- monoclinic W2Te3Se [Cm]: rVV10 (remark: doubtful) harmonic average of the effective mass of holes over crystal directions 1.239 m₀
- tetragonal Al3P2As [I-4m2], +0.5% isotropic strain within the (001) plane: DFT-LDA volume per atom 21.0 Å3/atom
- orthorhombic MgLu3O [Pmmm]: r2SCAN meta-GGA density ρ 8.830 g/cc, mean nearest-neighbor separation 2.535 Å, length of lattice vector a 3.465 Å, unit-cell parameter b 4.568 Å, lattice constant c 6.715 Å, ⟨d⟩ from the Lu site to its 2 NNs 2.350 Å
- hexagonal TaNi5 [P-62m], at the lattice parameters of VNi5: DFT (PBEsol) (remark: without LO-TO splitting) highest Γ-point phonon frequency 338 cm^-1